Computed values

* C4H7NO2S (P212121): r²SCAN+rVV10 electrons per atom (filled shells, C 2p) 2.6, band centre from the valence band top (filled shells, C 2p) -5.63 eV, electrons per atom (filled shells, H 1s) 0.6, band centre from the valence band top (filled shells, H 1s) -6.34 eV, electrons per atom (filled shells, O 2p) 4.7, band centre from the valence band top (filled shells, O 2p) -2.94 eV
* CePt3Be2 (P6/mmm): r²SCAN nearest neighbours (Pt–Be) 2.37 Å, nearest neighbours (Ce–Be) 3.17 Å
* CeRu2Si2 (I4/mmm): r²SCAN interband ε2 (0.5 eV) 50, interband ε2 (0.75 eV) 36, interband ε2 (1 eV) 38, interband ε2 (1.25 eV) 21, interband ε2 (1.5 eV) 18, interband ε2 (2 eV) 18
* Y2Cu3AgGa4 (P-4m2): r²SCAN unscreened plasma energy of free electrons 6.01 eV, least unscreened plasma energy over polarisations 5.79 eV, lowest plasmon 13.75 eV, plasmonic quality −ε1/ε2 at 633 nm 0.92, sunlight absorbed by an opaque piece 34 %, daylight through a 10 nm film 38 %
* AgZnF5 (C2/c): HSE theoretical band gap 1.48 eV
* Y3Au4Ge4 (Immm): r²SCAN volume 20.1 Å³ per atom
* Ba5Sn2As (I4/mcm): r²SCAN mean Bader charge (Ba) 1.10 e, mean Bader charge (Sn) -1.68 e, mean Bader charge (As) -1.98 e
* Sr4LaTe5 (I4/mmm): r²SCAN+rVV10 unscreened plasma energy of free electrons 2.04 eV, least unscreened plasma energy over polarisations 0.70 eV, lowest plasmon 0.94 eV, interband onset 1.14 eV, width of clear window above plasmon 0.21 eV, sunlight absorbed by an opaque piece 78 %
* K2Cd(O2)(SeO4)2 (P-1): r²SCAN magnetisation 0.096 T
* CuFeSe4 (P21/c): r²SCAN field gradient Vzz (Cu) 0.80 ×10²¹ V/m², field gradient's asymmetry (Cu) 0.80, quadrupole coupling size (Cu) 4.24 MHz, highest NQR line (Cu) 2.33 MHz, field gradient Vzz (Fe) 9.53 ×10²¹ V/m², field gradient's asymmetry (Fe) 0.29
* Cs2KNa2ReO6 (C2/m): r²SCAN shifted to the HSE06 gap onset of direct absorption at 1 per μm 3.87 eV, theoretical onset above band gap 0.28 eV, onset of direct absorption at 10 per μm 4.25 eV, direct absorption at 589 nm 0.00 per μm, efficiency of an ideal solar cell 0.5 μm thick by direct absorption 0.1 %
* Y2GeSe4 (Fd-3m): r²SCAN+rVV10 gap slope with pressure -79.5 meV/GPa, theoretical gap slope with log volume 4.13 eV, theoretical least direct gap slope with log volume 4.14 eV, hydrostatic bulk modulus 51.9 GPa
* Rh6PdPt5 (Immm): r²SCAN theoretical band gap 0.00 eV
* RbCeMnO4 (Imma): r²SCAN+U nearest neighbours (Mn–O) 1.93 Å, nearest neighbours (Ce–O) 2.16 Å, nearest neighbours (Rb–O) 2.51 Å
* Sc2MgAu4Al (R-3m): r²SCAN theoretical band gap with spin-orbit coupling 0.00 eV
* Li4GeSiO6 (C2): r²SCAN volume 7.9 Å³ per atom